Task: estimate the harmonic transition-state theory on r2SCAN+rVV10//rev-vdW-DF2 result for the surface reaction COOH_ads → CO₂_ads + H_ads on single-crystal Ir(100) (remark: the same calculation in rev-vdW-DF2 missed its lab check on barriers).
Answer: log10 of the forward rate constant in s⁻¹ at 200 °C 2.5, log10 of the forward rate constant in s⁻¹ at 300 °C 4.4, log10 of the forward rate constant in s⁻¹ at 400 °C 5.6 and common logarithm of the rate constant of the back reaction in s⁻¹ per site, at 300 °C and unit coverages 4.4

Task: estimate the harmonic transition-state theory on rev-vdW-DF2 result for the reaction Ru(C6H6)(chd)* + O* → Ru(chd)* + cyclo[CH(O)CHCHCHCHCH]* on Ru(10-11) (chd: 1,3-cyclohexadiene) (remark: this method missed its lab check on barriers; only an estimate, as no saddle converged).
Answer: 200 °C forward rate constant per site at unit coverages, log10(k/s⁻¹) 2.6, 300 °C forward rate constant per site at unit coverages, log10(k/s⁻¹) 4.4 and 400 °C forward rate constant per site at unit coverages, log10(k/s⁻¹) 5.7

Task: estimate the harmonic transition-state theory on optB88-vdW//rev-vdW-DF2 result for ring cleavage of surface-bound cyclo[CH(O)CHCHCHCHCH] to give the open-chain species CHCHCHCHCHCHO* on Rh(100) (remark: the same calculation in rev-vdW-DF2 missed its lab check on barriers).
Answer: log10 of the forward rate constant in s⁻¹ at 200 °C 3.4, log10 of the forward rate constant in s⁻¹ at 300 °C 5.1, log10 of the forward rate constant in s⁻¹ at 400 °C 6.3 and log10 of the reverse rate constant in s⁻¹ at 300 °C 1.7

Task: estimate the harmonic transition-state theory on r2SCAN+rVV10//rev-vdW-DF2 result for the surface reaction MoO(CH₂CHCH₂)_ads → Mo(CH₂CHCH₂)_ads + O_ads on single-crystal Mo(111) (remark: the same calculation in rev-vdW-DF2 missed its lab check on barriers).
Answer: log10 of the forward rate constant in s⁻¹ at 200 °C 4.3, log10 of the forward rate constant in s⁻¹ at 300 °C 6.0, log10 of the forward rate constant in s⁻¹ at 400 °C 7.1 and common logarithm of the rate constant of the back reaction in s⁻¹ per site, at 300 °C and unit coverages 7.3